Calculated properties

| Compound | System | Method | Electron affinity χ [eV] |
|---|---|---|---|
| calcium hexafluorotitanate | slab model of the (001) surface, about 8 Å thick, with Br for the outermost F | rev-vdW-DF2 | 4.91 |